Within LAK with a full core hole on r2SCAN geometries, an O atom (neighbours Zn at 1.85 Å (which has 3 O), Ga at 1.92 Å (4 O), Zn at 2.14 Å (4 O), In at 2.41 Å (6 O); 1.92 Å from the defect) at an O vacancy (charge +2; the missing O was bonded to 1 Ga and 2 Zn; nearest metals Zn at 2.0 Å, Zn at 2.0 Å, Ga at 2.6 Å, Ga at 2.9 Å and In at 3.7 Å) in amorphous InGaZnO4 (remark: such values missed their lab check; a learned potential made the glass; includes a lasting rearrangement of the glass) is found to have a shift of the onset of the O K-edge absorption (relative to the same atom without the defect) of 0.27 eV and a shift of the centroid of the O K-edge absorption (relative to the same atom without the defect) of -0.19 eV.

Within rev-vdW-DF2, the dissociation of adsorbed MoOCl4 into adsorbed MoCl4 and O on C2H5-precovered Mo(110) (3.6 C2H5 per nm²) (A = 1.12 nm²) (remark: this method missed its lab check on clean surfaces' barriers; the layer rearranges into a higher form than its reference, and a lower one may exist; an adsorbed state may be short-lived; it may split as it lands; the barrier may be too high, as the path starts above the reactants' lowest state) is found to have an activation barrier from the adsorbed reactant of 0.54 eV.

Within r2SCAN+rVV10//rev-vdW-DF2, the decomposition of the AlI adsorbate to Al and I adatoms on copper (111) (remark: this method puts whole depositions too far uphill) is found to have a reaction energy (each species adsorbed separately) of 0.15 eV.

a free pair of neutral hydrogen and titanium atoms (collision: head-on, energy: CM frame, electronic state: lowest found) was studied in scalar-relativistic PBE0 (remark: not checked against measurements), where its distance of closest approach (at 1000 eV) equals 0.1412 Å and its distance of closest approach (at 3000 eV) equals 0.0678 Å.

Within DFT (PBEsol), Ga,F-codoped polar orthorhombic ZrO2 (Pca2₁) with Ga on 12.5% of cation sites and F on 6.25% of anion sites (0 GPa, Zr28Ga4O60F4 quasirandom supercell, single configuration, single domain, 1-axis on the long axis, 3-axis on the polarization vector as defined from cubic fluorite) (remark: not checked against measurements) is found to have a piezoelectric constant e31 of -2.06 C/m², a piezoelectric constant e32 of -2.27 C/m², a piezoelectric constant e15 of -0.14 C/m² and a piezoelectric constant e24 of 0.89 C/m².

Within DFT (r2SCAN), diffusion of the Si self-interstitial along the (131) twin boundary in C54 TiSi2 (taking a as the shortest and c as the longest cell axis) (remark: not checked against measurements) is found to have a migration barrier (along [10-1]) of 0.60 eV, a migration barrier (in the plane, perpendicular to [10-1]) of 0.60 eV, a migration barrier in the easiest direction minus the bulk's of 0.54 eV and a migration barrier in the easiest direction minus the bulk's, plus the segregation energy of 0.37 eV.

Within DFT (r2SCAN), a N dopant on a P site in cubic AlP (electrically neutral) is found to have a distance from N to Al (the 4 nearest Al) of 2.01 Å and a stretching force constant between N and Al (the 4 nearest Al) of 3.6 eV/Å².

An O atom (neighbours Zn at 1.92 Å (which has 3 O), Ga at 1.95 Å (3 O), Zn at 2.03 Å (4 O), In at 2.33 Å (6 O); 2.22 Å from the defect) at an O vacancy holding one H (charge -1; as H on metal; the missing O was bonded to 2 In, 1 Ga and 1 Zn; nearest metals In at 2.0 Å, Zn at 2.0 Å, Ga at 2.5 Å, In at 2.6 Å and Zn at 3.1 Å) in amorphous mixed oxide of indium, gallium and zinc in the atomic proportions 1:3:6 was studied in HSE06 on r2SCAN geometries (remark: such values missed their lab check; a learned potential made the glass; the structure isn't a minimum in HSE06; metals trap two of the electrons, and in HSE06 such forms are almost never as stable as charge +1; includes a lasting rearrangement of the glass), where its quadrupole coupling C_Q of ¹⁷O equals -1.10 MHz and its field-gradient asymmetry η equals 0.73.